First-principles data

zircon-type hafnium silicate, phosphorus at the silicon position (P_Si), charge -2, spin 1/2, about C1 symmetry, nucleus: O with 1 P at 1.80 Å and 2 Hf at 2.03 to 2.08 Å, 1.8 Å from the atom with the most spin / HSE06 (remark: this charge is never the stable one; the sign means little, as η is near 1) / quadrupole coupling eQVzz/h of ¹⁷O -2.97 MHz / field-gradient asymmetry η 0.96